1. free-standing rutile (P42/mnm) TiO2(110) slab with 6 cation layers, 2×1 cell, bare, 2 Ga_Ti + 1 V_O per 38 Å² cell, dopants in the second cation layer: r2SCAN+rVV10 (remark: this method missed its lab check) Ga segregation energy from the middle of the slab, negative values favourable 0.045 eV per Ga